Computed values

With hybrid DFT (HSE06), we obtain for the (101) facet of Fr2PoCl4Br2 (space group I4/mmm) (t_film = 12.4 Å) a calculated band gap of 3.97 eV.
With r2SCAN+rVV10, we obtain for the (110) facet of Fe2PtPdNi2 (space group P4/mmm) (t_film = 3.7 Å) a calculated band gap of 0.00 eV.
Calculations on Li2MgTiO4 (space group I-4m2) with HSEsol yield a calculated band gap of 3.46 eV.
Calculations on a (11-20) film of NaAcTe2 (about 9 Å thick ({110} on the underlying cubic axes), with Sb for the outermost Ac) with hybrid DFT (HSE06) yield a calculated band gap of 1.66 eV.
Calculations on the (100) facet of Ba2UCuO6 (space group I4/m) (t_film = 8.5 Å) with hybrid DFT (HSE06) (remark: doubtful) yield a calculated band gap of 0.00 eV.
With HSE12, we obtain for the (11-20) facet of NiAg2Al5 (space group R3m) (t_film = 4.3 Å) a calculated band gap of 0.00 eV.
With DFT-PBEsol, we obtain for FeCr2S4 (space group C2/m) a calculated band gap of 0.00 eV.
With DFT (LDA), we obtain for the (100) facet of Ta2NbSi2 (space group P4/mbm) (t_film = 6.7 Å) a calculated band gap of 0.00 eV.